With hybrid DFT (HSE06), we obtain for Cu2ScInS3Te (space group P1) (remark: doubtful: it includes the strain energy of another functional's geometry) an excess enthalpy over a mechanical mixture of C2 Cu₂In₂S₃Te and C2 Cu₂Sc₂S₃Te of 39.27 meV atom⁻¹.